At the DFT (PBEsol) level, the (10-10) surface plane of KNa2 (No. 194) (19.0 Å film) shows a surface energy of 0.17 J/m². At the DFT (PBEsol) level, InGa4PAs4 (No. 160) shows a shear modulus (Hill average) of 39.09 GPa, a Young's modulus (Hill average) of 98.28 GPa, an elastic constant C11 of 124.7 GPa, an elastic constant C12 of 41.12 GPa, an elastic constant C13 of 34.17 GPa and an elastic constant C33 of 139.3 GPa. At the HSE06 hybrid DFT level, a substitutional strontium impurity at the magnesium site (Sr_Mg) in wurtzite-stannite MgCu2SiS4 (1 in 4) (remark: doubtful: it includes the strain energy of another functional's geometry) shows a substitution energy of -0.97 eV. According to PET-OMat-S (machine-learned potential), TiRuFeGe (No. 216) has a shear modulus (Hill average) of 111.0 GPa, a Young's modulus (Hill average) of 284.4 GPa, an elastic constant C11 of 371.1 GPa, an elastic constant C12 of 138.9 GPa, an elastic constant C44 of 107.7 GPa and a Poisson's ratio (Hill average) of 0.281. At the DFT (PBEsol) level, neutral antisite silver on the indium sublattice (Ag_In) (next to 7 Au and 1 In) in Au6AgIn3 (No. 11) (40-atom cell) shows a density of states within about 0.4 eV of the Fermi level of 0.317 states/eV per atom. According to r2SCAN meta-GGA, the (101) surface plane of Ba4Ga (No. 87) (11.6 Å film) has a theoretical band gap of 0.00 eV. At the PET-OMat-S (machine-learned potential) level, CuCd2GaTeS3 (No. 8) shows a shear modulus (Hill average) of 22.11 GPa, a Young's modulus (Hill average) of 58.42 GPa, a highest zone-centre vibration of the computed cell of 300.8 cm⁻¹, an energy of mixing from CuCd2GaTe4 and CuCd2GaS4 in the I-42m structure of 27.63 meV/atom, a Poisson's ratio (Hill average) of 0.321 and a longitudinal speed of sound in a polycrystal of 4.134 km/s. At the r2SCAN+rVV10 level, the (100) surface plane of Ni5Ga2Si (No. 139) (3.6 Å film) (remark: doubtful) shows a density of states within about 0.2 eV of the Fermi level of 0.698 states/eV per atom.